Calculations on a neutral N vacancy (V_N) (site 2 of 3) in N₃Nb₂Zr (P-6m2, No. 187) (pure-element reservoirs, 48-atom supercell) with HSE06 (remark: doubtful: it includes the strain energy of another functional's geometry) yield an E_form of 3.17 eV.